BeZn4S5 [I-4m2], (100) surface, 3.7 Å film
functional: sX-LDA
theoretical direct band gap: 3.773 eV

V3Mo4 [R-3], W on the Mo site (W_Mo) (next to 2 Mo and 6 V), 1/16 substitution
functional: vdW-DF-cx
density of states within about 0.4 eV of the Fermi energy: 0.749 states/eV per atom

Ag4SiSe4 [Cm], (010) surface plane, slab thickness = 8.8 Å
functional: HISS
theoretical direct band gap: 1.361 eV

chalcopyrite AgAlSe2, Ga on the Ag site (Ga_Ag), 1/8 substitution
functional: SG4
theoretical energy gap between occupied and unoccupied states: 0.000 eV

Au5Cu [P-62m], (10-10) surface plane, slab thickness = 17.0 Å
functional: r2SCAN+SOC
density of states within about 0.2 eV of the Fermi energy: 0.299 states/eV per atom

CsCl-type PdAl, Cu on the Al site (Cu_Al), 1/16 substitution
functional: AM05
density of states within about 0.4 eV of the Fermi energy: 0.324 states/eV per atom

Ba4Mg3Ag [P4/mmm]
functional: HSE06
density of states within about 0.2 eV of the Fermi energy: 0.825 states/eV per atom

YScPt2 [Fm-3m]
functional: PET-OMat-S (machine-learned potential)
remark: without LO-TO splitting
ω_max(Γ): 206 1/cm

Co4Ni3 [P6_3/m], neutral Ni on the Co site (Ni_Co) (next to 7 Co and 5 Ni), supercell of 28 atoms, under nickel-rich conditions
functional: SOGGA
remark: doubtful: it includes the strain energy of another functional's geometry
formation enthalpy: 0.0 eV

WMoIrAg [Pmma]
functional: PET-OMat-S (machine-learned potential)
shear modulus (VRH average): 94.52 GPa
aggregate Young's modulus Y (VRH): 251.1 GPa
Poisson's ratio (Hill): 0.328
longitudinal acoustic velocity (polycrystalline average): 4.898 km s⁻¹
transverse acoustic velocity v_T in polycrystalline form: 2.477 km s⁻¹
elastic Debye temperature θ_D: 330.7 K

WC-type ZrSe, (11-20) surface plane, slab thickness = 21.2 Å
functional: HSE06
remark: doubtful: the gap is so narrow that the bands may be crossed or inverted
theoretical direct band gap: 0.141 eV

Cd3O2Cl2 [P21/c], (001) surface, 14.9 Å film
functional: PBEsol
electron affinity χ: 4.9 eV

Sn2Si3C2Ge3 [I-4m2], (100) surface plane, slab thickness = 7.5 Å
functional: r2SCAN
remark: doubtful: the cells may differ in a second way, such as a distortion that only some of them made, so their differences needn't come from the stated change
vacuum work function: 4.9 eV

RuRhNi2 [I-4m2], (100) surface plane, slab thickness = 5.4 Å
functional: HSE12s
theoretical energy band gap: 0.0 eV

CaPtSb [Pnma], Bi substituting for Sb, 1 in 8
functional: r2SCAN
density of states within about 0.4 eV of the Fermi energy: 0.368 states/eV per atom

In2Al3P3As2 [Imm2], (100) surface plane, slab thickness = 8.1 Å
functional: r2SCAN
ionization potential: 5.6 eV

Mn2ZrWO8 [Cmmm], (010) surface plane, slab thickness = 10.5 Å
functional: r2SCAN
remark: not the ground state
surface formation energy: 0.4 J/m2

LaGd2Al3F18 [Immm]
functional: r2SCAN
net magnetic moment μ: 0.6 μ_B/atom

Rh8Sn [I4/mmm], (001) surface plane, slab thickness = 7.7 Å
functional: r2SCAN
vacuum work function: 5.0 eV

TaWCN [P-6m2], neutral W-site vacancy (V_W) (next to 6 C), 32 atoms/cell
functional: HSE06
density of states within about 0.4 eV of the Fermi energy: 0.163 states/eV per atom

HgBr2 [P-3m1], sheet, 2 layers
functional: HSE06+D3
energy of cleavage: 0.2 J/m2

Mo4S2Se3Te3 [P1], Cl on the Te site (Cl_Te) (site 3 of 3), 1/6 substitution
functional: LDA
remark: doubtful: it includes the strain energy of another functional's geometry
substitution energy E_sub: -0.1 eV

Ti5Rh3 [Im-3m], neutral Rh-site vacancy (V_Rh), supercell of 32 atoms, under rhodium-rich conditions
functional: PBEsol
formation enthalpy: 2.9 eV

NbSe2Cl2 [P-1]
functional: TASK
theoretical energy band gap: 1.5 eV

YAu2Al2 [I4/mmm], (100) surface plane, slab thickness = 10.2 Å
functional: r2SCAN
surface formation energy: 1.4 J/m2

O3-CoO2
functional: r2SCAN+D3(BJ)
net magnetic moment μ: 0.3 μ_B/atom

PbMn2Cl6 [P-31m], (10-11) surface plane, slab thickness = 12.4 Å
functional: r2SCAN
electron affinity χ: 3.7 eV

ordered Ta1.5Nb2.5W3 [Amm2]
functional: r2SCAN
average volume per atom: 17 Å³ per atom

RbTlO [C2/m], (110) surface, 10.6 Å film
functional: HLE16
ionization potential: 3.3 eV

PtCuAl6 [Pmmm]
functional: HSE06
density of states within about 0.4 eV of the Fermi energy: 0.294 states/eV per atom
shear modulus (VRH average): 50.01 GPa
aggregate Young's modulus Y (VRH): 129.9 GPa
Poisson's ratio (Hill): 0.299

LaNi2Ga, (10-10)-oriented film, thickness ≈ 11 Å, indices referred to the ordered cell, Y substituted for the outermost La
functional: r2SCAN
density of states within about 0.2 eV of the Fermi energy: 0.715 states/eV per atom

ZrCuSn [P63mc], (11-20) surface, 8.8 Å film
functional: r2SCAN
vacuum work function: 4.3 eV